Computed values

Q: What does PBEsol+DMFT give for VNi2Al3 [No. 123]?
A: The largest lasting moment of a d shell in the paramagnet is 0.281 μB, the largest instantaneous moment of a d shell is 1.879 μB and the mass enhancement of the quasiparticles is 1.250.

Task: estimate the PBEsol+DMFT result for PdRuF6 [No. 148] (under biaxial strain of -1% in the (0001) plane).
Answer: largest lasting moment of a d shell in the paramagnet 1.873 μB and largest instantaneous moment of a d shell 2.083 μB

Q: What does PBEsol+DMFT give for FeGaSi [No. 216]?
A: The largest lasting moment of a d shell in the paramagnet is 0.434 μB, the largest instantaneous moment of a d shell is 1.708 μB and the mass enhancement of the quasiparticles is 1.454.

Task: estimate the PBEsol+DMFT result for HfNiP [No. 187].
Answer: largest lasting moment of a d shell in the paramagnet 0.037 μB, largest instantaneous moment of a d shell 0.984 μB and mass enhancement of the quasiparticles 1.068

Task: estimate the PBEsol+DMFT result for Pt3Rh [Pm-3m].
Answer: largest lasting moment of a d shell in the paramagnet 0.259 μB, largest instantaneous moment of a d shell 1.302 μB and mass enhancement of the quasiparticles 1.105

Q: What does PBEsol+DMFT give for Nb2AlC [No. 166]?
A: The largest lasting moment of a d shell in the paramagnet is 0.080 μB, the largest instantaneous moment of a d shell is 1.697 μB and the mass enhancement of the quasiparticles is 1.085.

Q: What does PBEsol+DMFT give for Ti4AgAl3 [No. 139] (keeping the Sc4AgAl3 lattice)?
A: The largest lasting moment of a d shell in the paramagnet is 0.492 μB, the largest instantaneous moment of a d shell is 1.734 μB and the mass enhancement of the quasiparticles is 1.478.

Q: What does PBEsol+DMFT give for Sn3TiS7Te [No. 156]?
A: The largest lasting moment of a d shell in the paramagnet is 0.077 μB, the largest instantaneous moment of a d shell is 1.491 μB and the mass enhancement of the quasiparticles is 1.085.